Calculated properties

Formula  Space group  Method  Remark  Result
In6IrSe2S  P1, #1  r²SCAN+rVV10  -  elastic stiffness constant C45 -2.8 GPa; elastic stiffness constant C46 1.6 GPa; elastic stiffness constant C56 -2.9 GPa
SrLa2Cu6  P6/mmm  r²SCAN  -  elastic stiffness constant C11 97.3 GPa; elastic stiffness constant C12 69.9 GPa; elastic stiffness constant C13 46.6 GPa; elastic stiffness constant C33 73.4 GPa; elastic stiffness constant C44 17.2 GPa
HfTaNbIr  F-43m  r²SCAN  -  elastic stiffness constant C11 342 GPa; elastic stiffness constant C12 149 GPa; elastic stiffness constant C44 70.6 GPa
VMoCoPt  Pmmm, #47  r²SCAN  -  elastic stiffness constant C44 168 GPa; elastic stiffness constant C55 169 GPa; elastic stiffness constant C66 183 GPa
SrSO4  P21/c, #14  r²SCAN  -  elastic stiffness constant C11 146 GPa; elastic stiffness constant C12 37.9 GPa; elastic stiffness constant C13 36.9 GPa; elastic stiffness constant C22 129 GPa; elastic stiffness constant C23 37.2 GPa; elastic stiffness constant C33 113 GPa
CrF4  P21/c, #14  r²SCAN+U+rVV10  -  elastic stiffness constant C44 78.0 GPa; elastic stiffness constant C55 28.3 GPa; elastic stiffness constant C66 28.5 GPa; elastic stiffness constant C15 -6.3 GPa; elastic stiffness constant C25 -11.8 GPa; elastic stiffness constant C35 -24.4 GPa
C12H26Cl2N2O4Pd  P-1, #2  r²SCAN+rVV10  -  elastic stiffness constant C44 9.4 GPa; elastic stiffness constant C55 12.5 GPa; elastic stiffness constant C66 9.2 GPa; elastic stiffness constant C14 3.4 GPa; elastic stiffness constant C15 -3.3 GPa; elastic stiffness constant C16 -0.4 GPa
GaAsO3  R3m, #160  r²SCAN  elastically unstable  elastic stiffness constant C11 236 GPa; elastic stiffness constant C12 134 GPa; elastic stiffness constant C13 35.7 GPa; elastic stiffness constant C33 135 GPa; elastic stiffness constant C44 8.8 GPa; elastic stiffness constant C14 -24.3 GPa
W5Mo7  P2/m, #10  r²SCAN  -  elastic stiffness constant C11 461 GPa; elastic stiffness constant C12 207 GPa; elastic stiffness constant C13 208 GPa; elastic stiffness constant C22 476 GPa; elastic stiffness constant C23 195 GPa; elastic stiffness constant C33 475 GPa
SrLaO2(O2)  Cm, #8  r²SCAN  -  elastic stiffness constant C44 21.1 GPa; elastic stiffness constant C55 35.9 GPa; elastic stiffness constant C66 22.6 GPa; elastic stiffness constant C15 -0.4 GPa; elastic stiffness constant C25 8.8 GPa; elastic stiffness constant C35 16.1 GPa
C26H22Cu3N8O10  P-1, #2  r²SCAN+rVV10  -  elastic stiffness constant C44 3.4 GPa; elastic stiffness constant C55 11.8 GPa; elastic stiffness constant C66 11.5 GPa; elastic stiffness constant C14 -2.3 GPa; elastic stiffness constant C15 19.3 GPa; elastic stiffness constant C16 -7.6 GPa
YMg14Ga  Amm2, #38  r²SCAN  -  elastic stiffness constant C44 3.7 GPa; elastic stiffness constant C55 20.0 GPa; elastic stiffness constant C66 14.6 GPa
Pd4Pt3Sn  C2/m  r²SCAN  -  elastic stiffness constant C46 1.8 GPa
Cu3Al  P4/mmm, #123  r²SCAN  -  elastic stiffness constant C11 157 GPa; elastic stiffness constant C12 157 GPa; elastic stiffness constant C13 133 GPa; elastic stiffness constant C33 190 GPa; elastic stiffness constant C44 105 GPa; elastic stiffness constant C66 120 GPa
MnAlTeO6  C2/c, #15  r²SCAN+U  -  elastic stiffness constant C46 2.3 GPa
ordered Mn3Ge0.5Si0.5  Amm2, #38  r²SCAN  -  elastic stiffness constant C11 227 GPa; elastic stiffness constant C12 45.1 GPa; elastic stiffness constant C13 20.3 GPa; elastic stiffness constant C22 180 GPa; elastic stiffness constant C23 66.7 GPa; elastic stiffness constant C33 204 GPa
Ag4HfTe4  I-42m, #121  r²SCAN+rVV10  -  elastic stiffness constant C11 58.6 GPa; elastic stiffness constant C12 32.4 GPa; elastic stiffness constant C13 36.7 GPa; elastic stiffness constant C33 61.4 GPa; elastic stiffness constant C44 12.6 GPa; elastic stiffness constant C66 20.1 GPa
Sn4OF6  P212121, #19  r²SCAN  -  elastic stiffness constant C11 26.1 GPa; elastic stiffness constant C12 10.7 GPa; elastic stiffness constant C13 7.5 GPa; elastic stiffness constant C22 21.4 GPa; elastic stiffness constant C23 4.0 GPa; elastic stiffness constant C33 27.6 GPa
gamma-AgI  -  r²SCAN+rVV10  -  elastic stiffness constant C11 34.9 GPa; elastic stiffness constant C12 30.8 GPa; elastic stiffness constant C44 6.5 GPa
Zr3RhCu2Al3  P-62m, #189  r²SCAN  -  elastic stiffness constant C11 221 GPa; elastic stiffness constant C12 84.5 GPa; elastic stiffness constant C13 117 GPa; elastic stiffness constant C33 179 GPa; elastic stiffness constant C44 99.9 GPa
Mg4CrRh5  P4/mmm, #123  r²SCAN  -  elastic stiffness constant C11 205 GPa; elastic stiffness constant C12 109 GPa; elastic stiffness constant C13 105 GPa; elastic stiffness constant C33 199 GPa; elastic stiffness constant C44 87.9 GPa; elastic stiffness constant C66 88.9 GPa
SrGdCuSe3  Pnma, #62  r²SCAN+rVV10  -  elastic stiffness constant C44 40.3 GPa; elastic stiffness constant C55 14.7 GPa; elastic stiffness constant C66 31.6 GPa
MnNi2Pd6  C2/m, #12  r²SCAN  -  elastic stiffness constant C44 88.9 GPa; elastic stiffness constant C55 56.2 GPa; elastic stiffness constant C66 95.3 GPa; elastic stiffness constant C15 25.1 GPa; elastic stiffness constant C25 -3.6 GPa; elastic stiffness constant C35 -31.4 GPa
Ca3GaAlGe2  Imm2, #44  r²SCAN  -  elastic stiffness constant C11 136 GPa; elastic stiffness constant C12 17.9 GPa; elastic stiffness constant C13 25.7 GPa; elastic stiffness constant C22 87.0 GPa; elastic stiffness constant C23 23.5 GPa; elastic stiffness constant C33 119 GPa
Ca2Ag2Au3  C2/m, #12  r²SCAN  -  elastic stiffness constant C46 0.2 GPa
NbWMo2  Immm, #71  r²SCAN  -  elastic stiffness constant C11 468 GPa; elastic stiffness constant C12 152 GPa; elastic stiffness constant C13 155 GPa; elastic stiffness constant C22 402 GPa; elastic stiffness constant C23 216 GPa; elastic stiffness constant C33 408 GPa
La6CoIrPt2  R3  r²SCAN  -  elastic stiffness constant C15 -2.2 GPa
La6AsTe3S2  C2/m  r²SCAN+rVV10  -  elastic stiffness constant C11 115 GPa; elastic stiffness constant C12 35.7 GPa; elastic stiffness constant C13 53.2 GPa; elastic stiffness constant C22 115 GPa; elastic stiffness constant C23 53.5 GPa; elastic stiffness constant C33 102 GPa
Sc3Zn  Immm  r²SCAN  -  elastic stiffness constant C11 115 GPa; elastic stiffness constant C12 43.8 GPa; elastic stiffness constant C13 46.3 GPa; elastic stiffness constant C22 123 GPa; elastic stiffness constant C23 14.1 GPa; elastic stiffness constant C33 139 GPa
Sr2Sc2Si2O  I4/mmm, #139  r²SCAN  -  elastic stiffness constant C11 146 GPa; elastic stiffness constant C12 54.6 GPa; elastic stiffness constant C13 24.2 GPa; elastic stiffness constant C33 90.7 GPa; elastic stiffness constant C44 39.8 GPa; elastic stiffness constant C66 82.0 GPa
C14H20O6  P-1, #2  r²SCAN+rVV10  -  elastic stiffness constant C45 -0.7 GPa; elastic stiffness constant C46 -1.7 GPa; elastic stiffness constant C56 1.1 GPa
Hf2NiPt  P21/m, #11  r²SCAN  -  elastic stiffness constant C11 251 GPa; elastic stiffness constant C12 149 GPa; elastic stiffness constant C13 138 GPa; elastic stiffness constant C22 256 GPa; elastic stiffness constant C23 157 GPa; elastic stiffness constant C33 205 GPa